Simulation summary

[r2SCAN meta-GGA] RhAuCu2 (P4/mmm), neutral Au vacancy, 32-atom cell: average displacement of first-nearest-neighbor atoms away from the defect site = -0.068 angstrom, max. displacement of host atoms = 0.117 angstrom
[r2SCAN meta-GGA] calcium scandium hafnium nitride CaScHf₂N₄ (Imma), neutral hafnium-on-scandium antisite, 32-atom cell: average displacement of first-nearest-neighbor atoms away from the defect site = -0.034 angstrom, max. displacement of host atoms = 0.046 angstrom
[r2SCAN meta-GGA] scandium palladium phosphide ScPd₇P₂ (I4/mmm), neutral palladium vacancy (4-fold site), 30-atom cell: average displacement of first-nearest-neighbor atoms away from the defect site = -0.012 angstrom, max. displacement of host atoms = 0.035 angstrom
[r2SCAN meta-GGA] Mn₆ZnGeN₂ (P4/mmm), neutral nitrogen-on-zinc antisite, 40-atom cell (remark: doubtful: the cell's symmetry or starting geometry may have kept it from a lower structure): average displacement of first-nearest-neighbor atoms away from the defect site = -0.103 angstrom, max. displacement of host atoms = 0.793 angstrom
[r2SCAN meta-GGA] scandium indium gallium nitride Sc₂InGaN₄ (R3m), neutral nitrogen vacancy (next to 6 Sc), 32-atom cell: average displacement of first-nearest-neighbor atoms away from the defect site = 0.061 angstrom, max. displacement of host atoms = 0.062 angstrom
[r2SCAN meta-GGA] intermetallic MgHfNi₄ (F4̄3m), neutral magnesium vacancy, 24-atom cell: average displacement of first-nearest-neighbor atoms away from the defect site = -0.033 angstrom, max. displacement of host atoms = 0.221 angstrom
[DFT (PBEsol)] barium iron fluoride BaFe₂F₈ (C2), neutral iron vacancy, 33-atom cell: average displacement of first-nearest-neighbor atoms away from the defect site = 0.385 angstrom, max. displacement of host atoms = 1.006 angstrom
[r2SCAN meta-GGA] LiInPb2O6 (R3), neutral Pb vacancy (site 2 of 2), 30-atom cell: average displacement of first-nearest-neighbor atoms away from the defect site = 0.189 angstrom, max. displacement of host atoms = 0.256 angstrom
[r2SCAN meta-GGA] intermetallic YIrZn (Cmcm), neutral zinc-on-iridium antisite, 36-atom cell: average displacement of first-nearest-neighbor atoms away from the defect site = 0.030 angstrom, max. displacement of host atoms = 0.149 angstrom
[r2SCAN meta-GGA] Ti3RuCu2 (P4/mmm), neutral Ti vacancy (next to 4 Cu and 4 Ru), 24-atom cell: average displacement of first-nearest-neighbor atoms away from the defect site = -0.138 angstrom, max. displacement of host atoms = 0.315 angstrom
[DFT (PBEsol)] α-uranium(VI) oxide (P3̄m1), neutral uranium vacancy, 36-atom cell: average displacement of first-nearest-neighbor atoms away from the defect site = 0.180 angstrom, max. displacement of host atoms = 0.328 angstrom
[r2SCAN meta-GGA] Sr2MgAg4Ga3 (P-4m2), neutral Ga vacancy (4-fold site), 30-atom cell: average displacement of first-nearest-neighbor atoms away from the defect site = 0.118 angstrom, max. displacement of host atoms = 0.143 angstrom
[r2SCAN meta-GGA] titanium hafnium niobium carbide TiHf₅NbC₇ (Cm), neutral niobium-on-hafnium antisite (site 5 of 5), 42-atom cell: average displacement of first-nearest-neighbor atoms away from the defect site = -0.035 angstrom, max. displacement of host atoms = 0.036 angstrom
[r2SCAN meta-GGA] intermetallic NbCr₄Ga (F4̄3m), neutral chromium-on-gallium antisite, 24-atom cell: average displacement of first-nearest-neighbor atoms away from the defect site = 0.010 angstrom, max. displacement of host atoms = 0.016 angstrom
[r2SCAN meta-GGA] NbMoAg2Al4 (Pmm2), neutral Al vacancy (site 4 of 4), 32-atom cell: average displacement of first-nearest-neighbor atoms away from the defect site = -0.031 angstrom, max. displacement of host atoms = 0.278 angstrom
[r2SCAN meta-GGA] intermetallic Ti₃CuGa₃ (C2/m), neutral titanium-on-gallium antisite (next to 1 Cu, 3 Ga and 7 Ti), 42-atom cell: average displacement of first-nearest-neighbor atoms away from the defect site = 0.027 angstrom, max. displacement of host atoms = 0.330 angstrom